{"formula": "TiN", "sg": "Fm-3m", "case": "(111) surface, 17.1 Å slab, with a stepped cut in a cell of 5.98 × 5.98 Å at 60°, on one of the slab's two faces, for the Ti atom 1.92 Å below the outermost atom", "xc": "r2SCAN", "remark": "r2SCAN probably overstates the clean faces' magnetism", "Bader effective charge Q [e]": 1.93, "minimum Ti-N distance [angstrom]": 2.093}